Simulation summary

- indium gallium zinc oxide (InGaZnO4) in P2/m, Ga-Zn pair (Ga_Zn–Zn_Ga), Ga and Zn ordered in rows, charge +1, spin 1/2, about C1 symmetry, nucleus: In with 6 O at 2.15 to 2.21 Å, 4.68 Å from the atom with the most spin: DD-PBE0 on HSE06 geometries (remark: the isotropic part lacks core polarization) ¹¹⁵In isotropic hyperfine constant -12.5 MHz, b(¹¹⁵In) (A∥ = a + 2b) 0.41 MHz